First-principles data

Q: What does r2SCAN+D3(BJ) give for C6H16CoN10O8 [P-1]?
A: The largest local magnetic moment (spin contribution) is 2.675 Bohr magnetons.

Task: estimate the HSE06 hybrid DFT result for monoclinic Sr2ZrIrO6 [C2/m] (at 6 GPa).
Answer: largest local magnetic moment (spin contribution) 0.574 Bohr magnetons

Q: What does DFT (PBEsol) give for tetragonal CsRb2MnO4 [I-42m]?
A: The largest local magnetic moment (spin contribution) is 1.458 Bohr magnetons.

Task: estimate the LDA+U result for CrSeBr [C2/m] (spins up-up-down).
Answer: largest local magnetic moment (spin contribution) 3.097 Bohr magnetons and relative energy (ferromagnetic start = 0) 92.66 meV per Cr atom

Task: estimate the HSE06 hybrid DFT result for ScNiCr2O6 [R3] (-3.6% uniaxial strain along [11-20]).
Answer: largest local magnetic moment (spin contribution) 2.815 Bohr magnetons

Q: What does LDA+U give for γ-Na2UF6?
A: The largest local magnetic moment (spin contribution) is 1.649 Bohr magnetons.

Q: What does vdW-DF-cx give for triclinic C14H10Cl4FeO2S7 [P-1]?
A: The largest local magnetic moment (spin contribution) is 3.793 Bohr magnetons.

Task: estimate the v2-sregTM result for monoclinic MnFeSi [Cm].
Answer: largest local magnetic moment (spin contribution) 2.063 Bohr magnetons

Q: What does TASK give for LiOsAs2O6 [R3]?
A: The largest local magnetic moment (spin contribution) is 2.272 Bohr magnetons.

Q: What does r2SCAN+rVV10 give for monoclinic Na6CrFeSi2C2O14 [Pm] (+0.75% shear strain between [010] and [100]) (remark: not the ground state)?
A: The largest local magnetic moment (spin contribution) is 4.015 Bohr magnetons.

Task: estimate the HSE06+D3(BJ) result for MgVI4 [C2/m] (spins up-up-down).
Answer: largest local magnetic moment (spin contribution) 2.670 Bohr magnetons and energy relative to the ferromagnetically initialized solution 9.006 meV per V atom

Task: estimate the HSE06 hybrid DFT result for VTi4S6Se4 [P3m1].
Answer: largest local magnetic moment (spin contribution) 1.368 Bohr magnetons